Simulation summary

Formula & Symmetry & Method & Shear modulus [GPa] & Young's modulus [GPa] \\
\hline
tetragonal Zr$_{3}$Sb (zirconium antimonide) & #86 & DFT-r2SCAN & 48 & 127 \\
rhombohedral Ga$_{2}$SiS$_{2}$ & #160 & r²SCAN+D4 & 25 & 61 \\
monoclinic Ni$_{2}$TiSi$_{2}$O$_{8}$ & #12 & r²SCAN+U & 101 & 258 \\
tetragonal Ti$_{2}$Co$_{2}$SnTe (titanium cobalt tin telluride) & #115 & r²SCAN+rVV10 & 82 & 210 \\
Sr31Mg16Sb32 & Cm & DFT-r2SCAN & 18 & 46 \\
trigonal intermetallic CaW$_{4}$Ru$_{45}$Os$_{6}$ & #156 & DFT-r2SCAN & 191 & 480 \\
monoclinic Hf$_{5}$ZrN$_{5}$ (hafnium zirconium nitride) & #12 & DFT-r2SCAN & 141 & 356 \\
rhombohedral praseodymium aluminate & - & DFT-r2SCAN & 124 & 310 \\
tetragonal vanadyl arsenate & #85 & DFT-r2SCAN & 38 & 85 \\
tetragonal ordered Mg$_{0.5}$Zn$_{1.5}$NbIr & #122 & DFT-r2SCAN & 51 & 140 \\
orthorhombic intermetallic Ba$_{3}$NiZn$_{2}$ & #63 & DFT-r2SCAN & 5 & 14 \\
Pd4In3Sb5 & P-43m & DFT-r2SCAN & 18 & 50 \\
triclinic ordered Ge$_{0.75}$Si$_{0.25}$Nb$_{2}$Te$_{4}$ & #2 & r²SCAN+rVV10 & 25 & 62 \\
LiSr4Pt6AlF36 & P1 & DFT-r2SCAN & 14 & 34 \\
hexagonal CaMg$_{5}$N$_{4}$ (calcium magnesium nitride) & #194 & DFT-r2SCAN & 33 & 90 \\
monoclinic SrHf$_{20}$S$_{12}$ (strontium hafnium sulfide) & #10 & DFT-PBEsol & 69 & 173 \\